DFT results

Q: What does HSE06 on r2SCAN geometries give for a PKA on the In sublattice of InGaAs2 (CuAu-type ordered zincblende, As_4 first-neighbour shell, 144 atoms, T = 0 K, direction about 3° from [-1-1-1] and 67° to the closest bond, passing 2.1 Å from the As atom 4.3 Å ahead, one MD run with a 9.09 eV recoil) (remark: not checked against measurements)?
A: The stored defect energy after relaxation is 5.01 eV.